Calculated properties

As substituting for Si at the (211) twin boundary in C11b MoSi2 (substitutional at the most open Si site, one solute per 0.85 nm²) was studied in r2SCAN (remark: not checked against measurements), where its segregation energy E_seg (zero: solute substituting in bulk MoSi2, negative: bound) equals -0.49 eV.